DFT results

[r2SCAN] Al atom at the [1-210]-axis symmetric tilt grain boundary on the (10-13) plane of hcp Ru, most energetically favourable site, 1 impurity atom per 0.67 nm²: minimum Al-Ru distance from the solute = 2.51 Å, Al solute charge from Bader analysis = 1.99 e, Voronoi volume of the Al solute = 14.2 Å^3